Ga2O3 in C2/m, no. 12, β-Ga2O3 structure, b < c < a, β = 104°, (001)[010] shear, other stress components relaxed | r2SCAN | interatomic distance of the most elongated Ga-O neighbor pair at 0% applied shear strain: 2.078 Å | interatomic distance of the most elongated Ga-O neighbor pair at 1.4% applied shear strain: 2.095 Å | interatomic distance of the most elongated Ga-O neighbor pair at 3.5% applied shear strain: 2.126 Å | interatomic distance of the most elongated Ga-O neighbor pair at 7% applied shear strain: 2.193 Å | interatomic distance of the most elongated Ga-O neighbor pair at 8.8% applied shear strain: 2.244 Å | interatomic distance of the most elongated Ga-O neighbor pair at 9.4% applied shear strain: 2.273 Å